DFT results

Compound & Case & Functional & Remark & E$_B$(Ga 2p) − ⟨E$_B$(Ga 2p, defect-free film)⟩ [eV] \\
\hline
Ga$_2$O$_3$ in the amorphous phase & Ga atom (neighbours O at 1.87, 2.01, 2.04 and 2.05 Å; H at 1.52 Å; nearest metal Ga at 3.10 Å; 1.52 Å from the defect) at an O vacancy holding two H (charge 0; as two H on metals; the missing O was bonded to 3 Ga; nearest metals Ga at 1.8 Å, Ga at 1.8 Å, Ga at 2.5 Å, Ga at 3.1 Å and Ga at 3.5 Å) & LAK ΔSCF on r²SCAN geometries & not checked against measurements; a learned potential made the glass & -0.37 \\
amorphous Ga-Zn oxide (Ga:Zn = 1:2) & Ga atom (with a share of the trapped electrons; neighbours O at 1.82, 1.89 and 1.89 Å; nearest metal Ga at 2.52 Å; 1.57 Å from the defect) at an O vacancy (charge 0; the missing O was bonded to 2 Ga and 1 Zn; nearest metals Ga at 1.5 Å, Ga at 1.6 Å, Zn at 2.0 Å, Zn at 2.7 Å and Zn at 3.6 Å) & r²SCAN ΔSCF & not checked against measurements; a learned potential made the glass & -0.34 \\
amorphous ternary oxide containing indium and gallium in a mole ratio of 3 to 1 & Ga atom (with a share of the trapped electrons; neighbours O at 1.83, 1.88 and 2.03 Å; nearest metal In at 2.70 Å; 2.69 Å from the defect) at an O vacancy holding one H (charge -1; as H on metal; the missing O was bonded to 1 In and 2 Ga; nearest metals Ga at 1.8 Å, In at 2.0 Å, Ga at 2.7 Å, Ga at 3.0 Å and Ga at 3.5 Å) & HSE06 ΔSCF on r²SCAN geometries & not checked against measurements; a learned potential made the glass; it may ionize in a larger cell; metals trap two of the electrons, and in HSE06 such forms are almost never as stable as charge +1; without the cell's charged background, about 0.2 eV higher per unit of positive charge & -0.66 \\
amorphous In-Ga oxide (In:Ga = 1:5) & Ga atom (neighbours O at 1.86, 1.86, 1.96, 2.01 and 2.02 Å; nearest metal Ga at 2.81 Å; 2.97 Å from the defect) at interstitial H (charge +1; as a hydroxyl; nearest metals Ga at 2.4 Å, Ga at 2.5 Å, In at 2.7 Å, Ga at 2.8 Å and Ga at 3.0 Å) & LAK ΔSCF on r²SCAN geometries & not checked against measurements; a learned potential made the glass; without the cell's charged background, about 0.2 eV higher per unit of positive charge & -0.13 \\